Calculated properties

BaAlGeN3 (space group P21), (100) surface
functional: DD-RSH-CAM, as a correction to r²SCAN
ionisation energy by DD-RSH-CAM at the most stable face: 4.08 eV
electron affinity by DD-RSH-CAM: -0.56 eV

SnBa₂B₆S₁₂ (space group No. 148), (0001) surface plane
functional: DD-RSH-CAM, with the vacuum from r²SCAN
ionisation energy by DD-RSH-CAM at the most stable face: 5.64 eV
electron affinity by DD-RSH-CAM: 2.80 eV

Ba2SnB6O6S6 (space group R-3), (01-15) surface
functional: DD-RSH-CAM, with the vacuum from r²SCAN
ionisation energy by DD-RSH-CAM at the most stable face: 5.95 eV
electron affinity by DD-RSH-CAM: 1.67 eV

BaAs₂N₄ (space group No. 97), (100) surface plane
functional: DD-RSH-CAM, as a correction to r²SCAN
ionisation energy by DD-RSH-CAM at the most stable face: 7.29 eV
electron affinity by DD-RSH-CAM: 2.23 eV